Computed values

NaTlO2 in R-3m by PBEsol -> lattice constant a 3.368 Å, lattice constant c 16.48 Å, density 7.982 g/cm³, mean distance to the nearest neighbour 2.344 Å, shortest distance from Na to its first shell of neighbours 2.460 Å, longest distance from Na to its first shell of neighbours 2.460 Å [measured: a = 3.351, c = 16.52 Å (CsCl2I type)]